Simulation summary

compound & system & functional & remark & result \\
\hline
an adlayer of CO on Al-terminated γ-TiAl(110) & 1.37 nm² cell & r2SCAN+rVV10//rev-vdW-DF2 & not checked against measurements; the slab's lower magnetic state isn't used & mean adsorption energy per adsorbate (negative if bound) (0.7 per nm²) -1.69 eV; mean adsorption energy per adsorbate (negative if bound) (2.9 per nm²) -1.76 eV; mean adsorption energy per adsorbate (negative if bound) (4.4 per nm²) -1.54 eV; mean adsorption energy per adsorbate (negative if bound) (5.8 per nm²) -1.47 eV; mean adsorption energy per adsorbate (negative if bound) (7.3 per nm²) -1.36 eV; mean adsorption energy per adsorbate (negative if bound) (8.8 per nm²) -1.29 eV \\
CO adsorbed on Mo(321) & 1.11 nm² cell & r2SCAN+rVV10//rev-vdW-DF2 & - & mean adsorption energy per adsorbate (negative if bound) (16.2 per nm²) -1.69 eV \\
an adlayer of CO on Al/Ni-terminated NiAl(110) & 0.94 nm² cell & rev-vdW-DF2 & not checked against measurements; a forced packing, past saturation & mean adsorption energy per adsorbate (negative if bound) (14.9 per nm²) -0.60 eV; mean adsorption energy per adsorbate (negative if bound) (17.0 per nm²) -0.34 eV \\
TiN(100) slab with N/Ti termination and a CO adsorbate layer & 1.07 nm² cell & optB88-vdW//rev-vdW-DF2 & not checked against measurements & mean adsorption energy per adsorbate (negative if bound) (0.9 per nm²) -0.89 eV; mean adsorption energy per adsorbate (negative if bound) (3.7 per nm²) -0.90 eV; mean adsorption energy per adsorbate (negative if bound) (5.6 per nm²) -0.89 eV; mean adsorption energy per adsorbate (negative if bound) (7.5 per nm²) -0.89 eV; mean adsorption energy per adsorbate (negative if bound) (9.3 per nm²) -0.87 eV; mean adsorption energy per adsorbate (negative if bound) (11.2 per nm²) -0.84 eV \\